- reaction Ir(EtCp)(cod)* → Ir(cod)* + (EtCp)* on Ir(111) precovered with 5.6 NH per nm², 1.61 nm² cell, cod: 1,5-cyclooctadiene: harmonic transition-state theory on RPBE//rev-vdW-DF2 (remark: the layer has a lower arrangement that the search missed; the layer rearranges into a higher form than its reference, and a lower one may exist; the search may have missed a lower arrangement of the layer; the path may rise further; only an estimate, as no saddle converged; may be too fast, as any rise to the separated fragments isn't counted; the reactant is unbound in this method, so this means little) log10 k_f(200 °C) in s⁻¹ -16.8, log10 k_f(300 °C) in s⁻¹ -11.7, log10 k_f(400 °C) in s⁻¹ -8.1
- C2H5* → CH3* + CH2* on Si-terminated tetragonal MoSi2(112): harmonic transition-state theory on RPBE//rev-vdW-DF2 log10 k_f(200 °C) in s⁻¹ -15.4, log10 k_f(300 °C) in s⁻¹ -10.5, log10 k_f(400 °C) in s⁻¹ -7.0, log10 of the reverse reaction rate per site in s⁻¹ at unit coverages and 300 °C -10.1